Calculated properties

Cd3SbBr3 (Pm-3m) by DFT-r2SCAN → formation energy -0.70 eV per atom
Mn2CoFe3 (Cmmm) by MEAM (force field) (remark: without LO-TO splitting) → highest zone-center phonon frequency 252 cm⁻¹
YGaO3 (Pm-3m) by DFT-PBEsol → elastic constant C44 99.26 GPa, Poisson's ratio (Hill average) 0.273, longitudinal speed of sound in a polycrystal 7.392 km/s, transverse speed of sound in a polycrystal 4.131 km/s, elastic Debye temperature 617.6 K
TaRu4 (I4/m) by DFT-r2SCAN → density of states within about 0.2 eV of the Fermi level 0.928 states/eV per atom